| formula | system | functional | remark | result |
|---|---|---|---|---|
| pristine α-Al<sub>2</sub>O<sub>3</sub>(0001) | surface Al atom (bonded to 3 O, and to O of the adsorbate; 0.4 Å above the adsorbate-free surface's top heavy atom) beside intact adsorbed AlMe2(OiPr), coverage 0.73 per nm² | PBEsol ΔSCF on r²SCAN+rVV10 geometries | its lab check passed, but had no case like this; at best metastable, as a reacted form is lower | ΔBE(Al 2p3/2) vs. the substrate peak 0.27 eV |
| bare, unpassivated (110) NiAl | surface Al atom (bonded to 6 Ni and 2 Al, and to F of the adsorbate; 0.1 Å above the adsorbate-free surface's top heavy atom) beside reacted CF2 (split into CF (on Al and Ni) and F (on Al)), coverage 1.08 per nm² | r²SCAN ΔSCF on r²SCAN+rVV10 geometries | its lab check passed, but had no case like this; other products may be lower | ΔBE(Al 2p3/2) vs. the substrate peak 0.50 eV; Al 2p3/2 initial-state shift vs. the substrate line 0.63 eV; screening component of the substrate-referenced aluminum 2p3/2 binding-energy shift -0.13 eV |
| AlN(0001) with its top Al layer fully capped by NH<sub>2</sub> and NH<sub>3</sub> in a 3:1 ratio | Al atom (bonded to 2 C and Cl, and to N of the surface) of intact adsorbed AlMe2Cl, coverage 1.00 per nm² | PBEsol ΔSCF on r²SCAN+rVV10 geometries | not checked against measurements; the slab has an unscreened polarization field | ΔBE(Al 2p3/2) vs. Al bonded to 2 C and Cl in AlMe2Cl(g) -3.38 eV |
| bare, unpassivated (110) RuAl | surface Al atom (bonded to 6 Ru and 3 Al, and to O of the adsorbate; 0.1 Å above the adsorbate-free surface's top heavy atom) beside intact adsorbed SO2, coverage 1.00 per nm² | PBEsol ΔSCF on r²SCAN+rVV10 geometries | its lab check passed, but had no case like this | ΔBE(Al 2p3/2) vs. the substrate peak 0.65 eV |
| bare Si(100) slab with p(2×2) dimer buckling | Al atom (in CH3Al; bonded to C, and to 3 Si of the surface) of reacted AlHMe2 (split into CH4Al (on Si) and CH3 (on Si)), coverage 0.85 per nm² | r²SCAN ΔSCF on r²SCAN+rVV10 geometries | not checked against measurements; other products may be lower | core-level Al 2p3/2 binding-energy shift (relative to Al bonded to H and 2 C in gaseous AlHMe2) -1.28 eV; initial-state part of the Al 2p3/2 shift (relative to Al bonded to H and 2 C in gaseous AlHMe2) 1.98 eV; final-state (screening) part of the Al 2p3/2 shift (relative to Al bonded to H and 2 C in gaseous AlHMe2) -3.26 eV |
| O-covered Mo(110) (0.50 ML, threefold sites, 2×1) | Al atom (in CH3AlCl; bonded to C and Cl, and to 2 O of the surface) of reacted AlMe2Cl (split into CH3AlCl (on Mo and O) and CH3 (on Mo)), coverage 0.89 per nm² | PBEsol ΔSCF on r²SCAN+rVV10 geometries | not checked against measurements; other products may be lower | Al 2p3/2 XPS chemical shift vs. gas-phase Al(CH3)2Cl (its Al bonded to 2 C and Cl), corrected by adding the work function of the surface without the adsorbate -1.08 eV |